Calculated properties

At the phonons at Γ and the response to a field (r2SCAN) level, zinc-blende indium phosphide (F$\bar{4}$3m, no. 216) (temperature: 600, bands: hse06, carriers: holes, doping: 19) shows a total (electronic + ionic) dielectric constant passed to AMSET of 12.7 and a polar phonon effective energy ħω_eff of 42 meV.

According to r2SCAN+rVV10, a (211)-oriented surface of Pd$_{2}$La$_{2}$O$_{7}$ (Fd$\bar{3}$m, no. 227) has a work function φ of 4.99 eV.

According to HSE06, FeBi$_{2}$O$_{6}$ (P2$_{1}$/m, no. 11) has a theoretical band gap of 2.15 eV.

At the HSE06 level, Zn$_{2}$Na$_{2}$O$_{3}$ (P2$_{1}$/c, no. 14) shows a theoretical direct gap E$_{g}$^dir of 2.72 eV.

At the r2SCAN level, a (10$\bar{1}$4)-oriented surface of HfZnO$_{3}$ (R$\bar{3}$c, no. 167) shows an E$_{surf}$ of 1.38 J/m^2.

According to r2SCAN+U with independent particles and r2SCAN+U's gap, at 589 nm, Mo$_{2}$CaO$_{4}$ (Fd$\bar{3}$m, no. 227) has a birefringence Δn at 589 nm for a photon energy below the direct gap of 0.002 and a refractive index at 589 nm (for photon energies below the direct gap) of 2.17.

According to linear response in r2SCAN, CuNi$_{2}$Si$_{4}$ (R$\bar{3}$m, no. 166) has an EPC constant λ of 0.33.

At the r2SCAN+rVV10 level, Y10Sn3Te3 (P-62m) shows a bulk elastic modulus of 67 GPa.

At the r2SCAN+rVV10 level, Rb$_{2}$S$_{3}$ (rubidium trisulfide) (Cmc2$_{1}$, no. 36) shows a shear modulus of 10 GPa and an E-modulus of 25 GPa.

At the r2SCAN level, ScBiS$_{3}$ (R3c, no. 161) shows an a-axis lattice thermal conductivity at 300 K (r2SCAN, phonon BTE) of 2.09 W/m·K, a phonon thermal conductivity along b at 300 K from r²SCAN Boltzmann transport calculations of 2.09 W/m·K, a lattice thermal conductivity along [001] at 300 K obtained by solving the BTE with r2SCAN force constants of 2.58 W/m·K, a phonon mean free path at 50% cumulative lattice thermal conductivity at 300 K (BTE, r2SCAN) of 53.8 nm, a κ$_{L}$ (avg., isotopically pure, 300 K, r2SCAN-BTE) of 2.26 W/m·K and a fractional four-phonon contribution to the inverse lifetime of heat-carrying phonons at 300 K from Boltzmann transport theory at the r2SCAN level of 9.8 %.

According to r2SCAN+rVV10, from the elastic constants, BeZnTe$_{2}$ (I$\bar{4}$2d, no. 122) has a polycrystalline P-wave velocity V$_{P}$ of 4.29 km/s, a S-wave velocity V$_{S}$ of the polycrystalline aggregate of 2.46 km/s and an elastic Debye temperature of 275 K.

At the r2SCAN level, CuMg$_{2}$Ac (Cmcm, no. 63) shows an atomic volume of 25.1 A^3/atom.

At the r2SCAN level, Fe$_{17}$Tb$_{2}$C$_{2}$ (C2/m, no. 12) shows a shear modulus of 82 GPa and an E-modulus of 207 GPa.

At the r2SCAN+rVV10 level, HgY$_{3}$Te$_{2}$ (Immm, no. 71) shows a theoretical density of 6.98 g/cc, a formation energy ΔE$_{cp}$ relative to the most competing phases of 9 meV per atom, an E$_{coh}$ of 4.39 eV per atom and a N(E$_{F}$) of 0.38 per eV per atom.

At the r2SCAN+U+rVV10 with the gap of HSE06, with independent particles level, orthorhombic indium monosulfide shows an extinction coefficient κ of the film at a wavelength of 193 nm of 1.96 and a n (film, λ = 193 nm) of 1.91.

According to Boltzmann equation in r2SCAN+U, MoCu$_{2}$O$_{5}$ (C2/m, no. 12) has a coherence fraction κ$_{C}$/κ$_{L}$ at 300 K (r2SCAN+U, BTE) of 23.00 % and a mean relative phonon linewidth at 300 K (r2SCAN+U) of 5.1 %.

According to PBEsol, TbCoGa5 (P4/mmm) has an atomic volume of 16.6 A^3/atom.

According to HSE06, with r2SCAN's spin-orbit correction, HgMg$_{2}$Te$_{3}$ (Cc, no. 9) has a theoretical photodiode E$_{g}$ of 1.78 eV.

According to r2SCAN+rVV10, a (332)-oriented surface of AlTh$_{4}$Ge (I422, no. 97) has a work function φ of 3.49 eV.

According to r2SCAN, a (110)-oriented surface of trirutile-type magnesium bismuthate has an E$_{surf}$ of 1.05 J/m^2.

At the BSE on r2SCAN level, RbIO$_{2}$F$_{2}$ (rubidium difluoroiodate) (Pca2$_{1}$, no. 29) shows a F K-edge linear dichroism of 4.56 Mb and a BSE core-exciton binding energy of the first F K-edge peak of 3.6 eV.

At the r2SCAN level, GdRhIn2 (Cmcm) shows an atomic volume of 21.9 A^3/atom.

At the r2SCAN level, AlYN$_{2}$ (Pna2$_{1}$, no. 33) shows a theoretical density of 4.36 g/cc, a formation energy ΔE$_{cp}$ relative to the most competing phases of 183 meV per atom and an E$_{coh}$ of 5.93 eV per atom.

At the r2SCAN level, a (010)-oriented surface of InZnAsTe (Pmm2, no. 25) shows an E$_{surf}$ of 0.41 J/m^2.